Simulation summary

Compound  Symmetry  Functional  Result
LiAu2  Cmcm, orthorhombic  r²SCAN  ΔH_f -0.42 eV/atom
CaMg2Cu4  I4/mmm, tetragonal  r²SCAN  absolute value of the nuclear quadrupole coupling constant of magnesium 0.324 MHz; highest Mg NQR frequency 0.097 MHz; V_zz(Cu) -2.03 ×10²¹ V/m²; EFG asymmetry parameter η at the Cu site 0.50; absolute value of the nuclear quadrupole coupling constant of copper 10.8 MHz; highest Cu NQR frequency 5.62 MHz